Calculated properties

crystal, case, method, remark, "surface energy (mean of both faces, relative to the crystal and free NH3 and H2O at 0 K) [J/m²]", energy relative to the bulk monoclinic (P21/c) phase and free NH3 and H2O at 0 K [meV per cation], "energy change from the bare film (per O replaced by NH, taking up NH3 and giving off H2O, negative if favorable) [eV]"
isolated slab with 6 metal-atom layers built from bulk P21/c ZrO₂ in the (010) orientation, "substitutional NH on O sites, 2 per side per 27 Å² cell", r2SCAN on r2SCAN+rVV10 geometries, not checked against measurements, 2.73, 759.8, 1.119